Q: What does r2SCAN+rVV10 give for SiH2(NEt2)2 adsorbed on bare CoSi2(111), ending in a Si-Co-Si trilayer (non-dissociative adsorption, θ = 0.91 nm⁻²) (remark: partly dissociated, with a bond stretched by over 18%; at best metastable, as a reacted form is lower in r2SCAN+rVV10)?
A: The shortest Si(adsorbate)-Co(surface) bond length is 2.33 Å, the shortest N(adsorbate)-Si(surface) bond length is 1.86 Å, the largest Δr(Si–N) upon adsorption is 0.366 Å, the largest Δr(C–N) upon adsorption is 0.032 Å and the largest Δr(Si–H) upon adsorption is -0.011 Å.